Simulation summary

When Be on Al's site next to Hf on Al's site in wurtzite AlN in P63mc (charge -1, spin 1/2, about C1 symmetry, nucleus: Al with 4 N at 1.88 to 1.92 Å, 3.0 Å from the atom with the most spin) is calculated with PBEsol on HSE06 geometries, the quadrupole coupling eQVzz/h of ²⁷Al is -1.93 MHz and the net spin on the atom (in its Voronoi cell) is 0.087 electrons. We ran DD-PBE0 on HSE06 geometries on a tantalum atom occupying an aluminum lattice site (Ta<sub>Al</sub>) in α-Al<sub>2</sub>O<sub>3</sub> (charge 0, spin 1, about C3 symmetry, nucleus: Al with 6 O at 1.84 to 2.00 Å, 3.5 Å from the atom with the most spin, mean of 3 alike) and found that its quadrupole coupling eQVzz/h of ²⁷Al is -5.12 MHz and its net spin on the atom (in its Voronoi cell) is 0.004 electrons.